compound  case  functional  remark  result
the reaction CH3C(O)CHC(CH2)O* → CH3C(O)CHCCH2* + O* on Si-terminated PtSi(011) (axes b < a < c)  -  harmonic transition-state theory on r2SCAN+rVV10//rev-vdW-DF2  the same calculation in rev-vdW-DF2 missed its lab check on barriers  log10 of the forward rate constant in s⁻¹ (200 °C) -0.6; log10 of the forward rate constant in s⁻¹ (300 °C) 2.0; log10 of the forward rate constant in s⁻¹ (400 °C) 3.7
H at an interstitial site in amorphous In-Ga-Zn oxide (In:Ga:Zn = 5:1:6 at. ratio)  162-atom sample no. 5, Fermi level at the conduction band minimum, against ½H2  HSE06  a learned potential made the glass; the activation energy is too high, to judge by measurements  lowest formation energy plus long-range migration barrier (charge +1) -0.02 eV
amorphous Si$_2$N$_2$O with surface concentrations [NH$_2$] = 1.7 nm⁻², [OH] = 3.4 nm⁻² and [NH] = 3.4 nm⁻²  etch step (*NH)(*O)SiF2 + HCl(g) → (*O)SiClF2···*NH2 (HCl adding across the Si-N back bond; once the site has reacted with 1 HF), at the Si that starts bonded to F at 1.58, F at 1.60, O at 1.62 and N at 1.68 Å, 1.18 nm² cell  rev-vdW-DF2//r2SCAN+rVV10  r2SCAN+rVV10 missed its lab check on barriers; a higher saddle may lie on the way; a lower path may exist; its edge-sharing tetrahedra may be unusually reactive; one patch of a glass that a learned potential made; one site of one small amorphous model; other bonds change too; the saddle covers only a later part of the step; the saddle covers only part of the step; the surface is metastable, as it has a lower form  reverse barrier 0.20 eV
Gd-doped Pbcn HfO$_2$ (6.25 cat.% Gd) with compensating O vacancies on 1.56% of O sites  stress-free, one quasi-random Hf30Gd2O63 cell  PBEsol  not checked against measurements  energy relative to the polar Pca21 phase 83.3 meV per formula unit
SiCl$_4$ on AlN(10-10) capped by one F per surface Al and one H per surface N  coverage 1.08 per nm², intact  r2SCAN+rVV10  -  shortest nonbonded distance from adsorbate Cl to surface H 2.77 Å; largest change in Si-Cl bond length on adsorption -0.011 Å
a-InGaZnO$_4$ cooled at a rate of 3 × 10¹² K/s  O atom (bonded to 1 In, 1 Ga and 2 Zn; 2.56 Å from the defect) at an O vacancy holding one H (charge -1; as H on metal; the missing O was bonded to 1 In, 1 Ga and 1 Zn; nearest metals In at 1.7 Å, Ga at 1.8 Å, Zn at 2.1 Å, Zn at 2.8 Å and Ga at 3.1 Å)  LAK on r2SCAN geometries  such values missed their lab check; a learned potential made the glass; metals trap two of the electrons, and in HSE06 such forms are almost never as stable as charge +1  quadrupole coupling C_Q of ¹⁷O -3.02 MHz
elementary step CH$_3$C(CH$_2$)CH$_3$* + * → CH$_3$C(CH$_2$)CH$_2$* + H* on Cu(111)  -  RPBE//rev-vdW-DF2  not checked against measurements  reaction energy (each species adsorbed separately) 0.78 eV
In-Ga-O in the amorphous phase (In:Ga at. ratio 1:2)  O atom (bonded to 1 In and 2 Ga; 3.07 Å from the defect) at an O vacancy holding two H (charge 0; as two H on metals; the missing O was bonded to 4 Ga; nearest metals Ga at 1.6 Å, Ga at 2.1 Å, Ga at 2.3 Å, Ga at 2.3 Å and Ga at 3.2 Å)  LAK on r2SCAN geometries  such values missed their lab check; a learned potential made the glass  quadrupole coupling C_Q of ¹⁷O 4.89 MHz
Mo(CO)6* → Mo(CO)5* + CO* on Mo(110) with 9.1 CO/nm² preadsorbed  1.75 nm² cell  RPBE//rev-vdW-DF2  the reactant is unbound in this method, so this means little  activation barrier from the adsorbed reactant 0.45 eV
transfer of one hydrogen atom from Si$_2$H$_6$* to the surface, leaving SiH$_3$SiH$_2$*, on Ni/Si-terminated NiSi(111) with Si preadsorbed at an areal density of 2.6 nm⁻²  1.16 nm² cell  RPBE//rev-vdW-DF2  the reactant is unbound in this method, so this means little  activation barrier from the adsorbed reactant 0.50 eV
gallium monophosphide  point defect Sb$_{\mathrm{Ga}}$, charge +2, no free-carrier scattering, 1e20 defects/cm³  PBEsol (partly with r2SCAN force constants) + T-matrix and Boltzmann transport  the same calculation in r2SCAN missed its lab check on dopants that give free carriers; the defect's scattering is probably a little low  lattice thermal conductivity at 300 K (with only the defect's force-constant change) 75.0 W/(m K)
gallium monoarsenide  point defect H$_{\mathrm{As}}$, charge -2, H relaxed off the site, like an interstitial beside a vacancy, no free-carrier scattering, 1e20 defects/cm³  r2SCAN + T-matrix and Boltzmann transport  this method missed its lab check on dopants that give free carriers; may not be converged in the phonon mesh; rough, as an atom is too loosely held to be harmonic  lattice thermal conductivity at 300 K (with only the defect's mass change) 34.8 W/(m K)
OH-terminated m-ZrO$_2$(-111) (4.5 bridging OH nm⁻²)  Si atom (in C3H7Cl2Si; bonded to C and 2 Cl, and to 2 O of the surface) of reacted Si(nPr)Cl3 (split into C3H7Cl2Si (on O and Zr) and Cl (on Zr)), coverage 0.75 per nm²  PBEsol ΔSCF on r2SCAN+rVV10 geometries  not checked against measurements; other products may be lower  core-level Si 2p3/2 binding-energy shift (relative to Si bonded to C and 3 Cl in gaseous Si(nPr)Cl3) -1.67 eV
a-InGaZnO (In:Ga:Zn = 3:1:2)  O atom (bonded to 1 In, 1 Ga and 1 Zn; 3.88 Å from the defect) at interstitial H (charge -1; as a hydroxyl; nearest metals In at 2.4 Å, In at 2.5 Å, Ga at 2.6 Å, Zn at 2.7 Å and Zn at 2.8 Å)  r2SCAN  such values missed their lab check; a learned potential made the glass; metals trap two of the electrons, and in HSE06 such forms are almost never as stable as charge +1  quadrupole coupling C_Q of ¹⁷O 4.63 MHz; field-gradient asymmetry η 0.14
the first transition state in the aqueous cleavage of the B-O bond of [B(OH)F2-OSiH3]⁻ (a cluster model of borosilicate glass) by water (helped by H3PO4)  3 further explicit waters, etchant at 1 mol/L, dissociative path; at this point: B-O breaks and H transfer  ωB97M-V/SMD//B3LYP-D4  -  B-O Wiberg bond order (bond to the leaving group) 0.24; intrinsic atomic orbital charge on the central B 1.06 e; intrinsic atomic orbital charge on the leaving O -0.83 e
gaseous TaCl4(NHtBu)  -  PBE0-D3(BJ)  -  shortest Ta-Cl distance (centre to ligand) 2.302 Å; longest Ta-Cl distance (centre to ligand) 2.336 Å; Ta-N distance (centre to ligand) 1.917 Å; intrinsic atomic orbital charge on the central Ta 1.39 e; Bader charge on the central Ta 2.64 e